DFT-HSE06 run on LiZn2GaAl (space group I-4m2, No. 119) (remark: without LO-TO splitting) finished: highest Γ-point phonon frequency = 261 1/cm
DFT-HSE06 run on CaGeN (space group P4/nmm, No. 129), +3% uniaxial strain along [001] (remark: without LO-TO splitting) finished: highest Γ-point phonon frequency = 713 1/cm
DFT-r2SCAN run on Na2CdSnO4 (space group I-4, No. 82) (remark: without LO-TO splitting) finished: highest Γ-point phonon frequency = 661 1/cm
DFT-r2SCAN run on BaCa3Zn4Ge4 (space group C2/m, No. 12), -0.8% uniaxial strain along [001] (remark: without LO-TO splitting) finished: highest Γ-point phonon frequency = 240 1/cm
DFT-r2SCAN run on Ni3Al2Sn (space group P-3m1) (remark: without LO-TO splitting) finished: highest Γ-point phonon frequency = 308 1/cm
r²SCAN+D4 run on Li5NBr2 (space group Immm, No. 71), at 12 GPa (remark: without LO-TO splitting) finished: highest Γ-point phonon frequency = 836 1/cm
MACE-MPA-0 (machine-learned potential) run on CaNiAlSi2 (space group I-4m2, No. 119) (remark: without LO-TO splitting) finished: highest Γ-point phonon frequency = 401 1/cm
MACE-MPA-0 (machine-learned potential) run on Pt4NiAu (space group P4/mmm, No. 123) (remark: without LO-TO splitting) finished: highest Γ-point phonon frequency = 224 1/cm
DFT-PBEsol run on MoPt2Au2 (space group P-3m1, No. 164), +2% uniaxial strain along [1-100], other dimensions held (remark: without LO-TO splitting) finished: highest Γ-point phonon frequency = 228 1/cm
DFT-r2SCAN run on Y2CuGa (space group Fm-3m, No. 225) (remark: without LO-TO splitting) finished: highest Γ-point phonon frequency = 165 1/cm
MACE-MPA-0 (machine-learned potential) run on Zn6InSn (space group P-6m2, No. 187) (remark: without LO-TO splitting) finished: highest Γ-point phonon frequency = 173 1/cm
SevenNet-0 (machine-learned potential) run on HfNi2Si2 (space group I4/mmm, No. 139), at 10 GPa (remark: without LO-TO splitting) finished: highest Γ-point phonon frequency = 552 1/cm